DFT results

Within HSEsol, a (111)-cut slab of Ni6Pd2N (≈8-Å-thick layer, indices in the ordered crystal's lattice basis) is found to have a calculated band-gap energy of 0.0 eV.

Within AM05, Ge substituting for Si (site 2 of 2) in SiO2 in Cc (1 in 16) (remark: doubtful: it includes the strain energy of another functional's geometry) is found to have an energy of substitution of 4.1 eV.

Within HSE06, the (11-20) surface of SrMgPd4Sn2 in R-3m (9.0 Å film) (remark: doubtful: it includes the strain energy of another functional's geometry) is found to have a surface energy per unit area of 0.9 J m-2.

Within HSE06, the (11-20) ordered In0.4Ga0.6As0.2Sb0.8 surface in R3m (4.4 Å slab) is found to have an ionization potential (IP) of 5.3 eV.

Co at the Li position in LiIO3 in P3 (1 out of 6) was studied in r²SCAN, where its cell length a equals 5.455 angstrom, its c-axis lattice parameter equals 5.155 angstrom, its mean dopant-site bond length (CN = 6) equals 2.128 angstrom and its ΔV_atom/V_atom equals 0.959 %.

Within GGA-PBEsol, the (001) Ti2TaO6 surface in P42/mnm (8.9 Å slab) is found to have a largest local magnetic moment (spin contribution) of 0.370 μB.

Ag at the Cd position (site 2 of 2) in BiAlCd2O6 in R3 (1 out of 8) was studied in DD-r²SCANH, where its calculated width of the largest electronic gap close to EF equals 1.043 eV, its calculated gap between the highest occupied and lowest unoccupied levels equals 0.000 eV, its net spin magnetic moment per cell equals 1 μB and its largest local magnetic moment (spin contribution) equals 0.432 μB.

Within LDA, the (001) surface of NbNi4 in Imma (6.1 Å film) is found to have a density of electronic states g(E) within roughly 0.2 eV on either side of the Fermi level of 1.134 states/eV per atom.

Within GGA-PBEsol, the (11-20) surface of CsNaPH in P3m1 (5.1 Å film) is found to have a surface energy per unit area of 0.3 J m-2.

Within GGA-PBEsol, Np2Se5 in P42/nmc is found to have a density of electronic states g(E) within roughly 0.4 eV on either side of the Fermi level of 1.780 states/eV per atom, a spin polarisation in the vicinity of the Fermi level of 91.84 % and a largest local magnetic moment (spin contribution) of 3.197 μB.

Mo at the Zn position in LiNbO3-type TiZnO3 (1 out of 8) was studied in DD-r²SCANH (remark: doubtful: differences from other cells or methods may come from unequal k-meshes, smearings or other settings), where its largest local magnetic moment (spin contribution) equals 1.718 μB.

Within r²SCAN+rVV10, the neutral O self-interstitial in double perovskite WMnCa2O6 (40-site supercell) (remark: not the ground state) is found to have a net spin magnetic moment per cell of 18 μB and a largest local magnetic moment (spin contribution) of 4.323 μB.

Ag2ClBr in I-42d was studied in GGA-PBEsol, where its formation energy per atom equals -0.4 eV per atom.

Within HSE06, In at the Zn position (site 3 of 3) in AlZn7 in P-6m2 (1 out of 21) (remark: doubtful: it includes the strain energy of another functional's geometry) is found to have an energy of substitution of 0.6 eV.

the (100) CoHfGe surface in Pnma (16.0 Å slab) was studied in MACE-MPA-0 (machine-learned potential), where its surface energy per unit area equals 2.2 J m-2.

the (100) InCo2Hf2 surface in P4/mbm (10.6 Å slab) was studied in MS-PBEl (remark: doubtful: it includes the strain energy of another functional's geometry), where its surface energy per unit area equals 1.9 J m-2.

the (110) Cu3RuY4 surface in P4/mmm (9.6 Å slab) was studied in HSE06, where its work function φ equals 3.3 eV.

Within PET-OMat-S (machine-learned potential), Sc3AgIn2 in P-3m1 (remark: without LO-TO splitting) is found to have an ω_max(Γ) of 207 1/cm.

Within r²SCAN, Ga5In2GeP2Sb6 in Cm (intermediate pair) is found to have a density of electronic states g(E) within roughly 0.4 eV on either side of the Fermi level of 0.065 states/eV per atom and an E(pair) − E(isolated defects) of -0.324 eV.

A neutral S vacancy in LaCu2Bi2S2O4 in I4/mmm (33-atom cell) was studied in LDA, where its density of electronic states g(E) within roughly 0.4 eV on either side of the Fermi level equals 0.256 states/eV per atom.

CoCu2Al4 in R-3m was studied in r²SCAN+rVV10, where its density of electronic states g(E) within roughly 0.2 eV on either side of the Fermi level equals 0.407 states/eV per atom, its spin polarisation in the vicinity of the Fermi level equals -26.06 % and its largest local magnetic moment (spin contribution) equals 1.097 μB.

Within HSE06, H substituting for N in rock-salt MnN in Fm-3m (1 in 16) (remark: not the ground state) is found to have an energy of substitution of 0.5 eV.

Within HSE06, a neutral Br vacancy in KSrBr3 in R-3 (30-atom cell) is found to have a calculated width of the largest electronic gap close to EF of 4.140 eV, a calculated gap between the highest occupied and lowest unoccupied levels of 0.641 eV, a net spin magnetic moment per cell of 1 μB and a largest local magnetic moment (spin contribution) of 0.054 μB.

Within HSE06, the (10-11) Al6CuLa2Si4 surface in R-3m (7.2 Å slab) is found to have a calculated band-gap energy of 0.0 eV.